First-principles data

Formula; Case; Method; Remark; Position of the band's lowest-lying mode in the harmonic approximation [1/cm]; Harmonic wavenumber of the highest mode in the band [1/cm]
SiO₂(101) (α-cristobalite, 4.9 single silanols/nm²); "band of the bend of CH bonded to two C and Hf (mixed with the C-C stretch of CH bonded to two C and Hf; the 2nd highest in wavenumber of 4 such; 6 modes per cell) at the reacting site after the step O-H* + Hf(MeCp)2Me(OMe) → O-Hf(MeCp)2Me* + MeOH, 1.6 nm² surface cell"; r²SCAN+rVV10; "such values missed their lab check in r2SCAN+rVV10; the product may have lower forms"; 1053; 1093
clean (111) surface of iridium; band of the antisymmetric Ir-O stretch of O bonded to three Ir (2 modes per cell) at the reacting site after the step OH* → O* + H* (earlier: OH is adsorbed alone), 1.0 nm² surface cell; r²SCAN+rVV10; "such values missed their lab check in r2SCAN+rVV10; the product may have lower forms"; 372; 382